Formula  Symmetry  Method  Plasma frequency ωp [eV]  RMS Fermi velocity [×10⁵ m/s]  ρλ [×10⁻¹⁶ Ω m²]  Lowest Drude plasma frequency [eV]  Highest plasma frequency ωp in any direction [eV]  ρ × λ (best axis) [×10⁻¹⁶ Ω m²]
MoPd3Pt3  No. 176  DFT (r2SCAN)  2.55  2.44  20.4  2.40  2.82  17.7
La2MgNi3As4  No. 115  DFT (r2SCAN)  2.69  3.62  27.7  2.21  2.90  24.5
NiCu3  No. 194  DFT (r2SCAN)  5.76  5.56  8.69  5.67  5.94  8.50
Sr8Rh2Pd  P-1  DFT (r2SCAN)  2.09  3.52  41.9  1.90  2.39  32.9
Ca2Pt4CuSb3  No. 115  DFT (r2SCAN)  4.26  6.11  17.2  3.29  4.66  14.4
Ba2Pd3PtAs4  No. 115  DFT (r2SCAN)  4.13  4.91  16.4  1.16  4.99  11.3
EuAg4In8  I4/mmm  DFT (r2SCAN)  4.52  7.52  19.4  4.49  4.59  18.6
BaAgCu2Cl6  P-1  r²SCAN+U+rVV10  0.68  1.01  133  0.30  1.07  64.8